First-principles data

- InN₂Sc (space group P3m1), under 4 GPa: DD-RSH-CAM theoretical VBM–CBM gap 2.69 eV
- BeCu2Cl4 (space group I-42m), at 8 GPa: hybrid DFT (HSE06) (remark: without LO-TO splitting) highest-frequency Γ mode without LO–TO splitting 598 cm⁻¹